DFT results

1. ZrNbC2 in Fd-3m, No. 227, Cu as a dilute alloying solute: r2SCAN dilute heat of solution of Cu 2.72 eV, ΔH_sol(Cu) at saturation 2.72 eV, relaxation volume of the Cu solute 9.2 Å3, heat of solution at saturation minus that from the element 0.00 eV
2. SrZr2CN2 in R-3m, dilute Cu solute: r2SCAN dilute heat of solution of Cu 2.32 eV, ΔH_sol(Cu) at saturation 2.47 eV, relaxation volume of the Cu solute 11.2 Å3, heat of solution at saturation minus that from the element 0.15 eV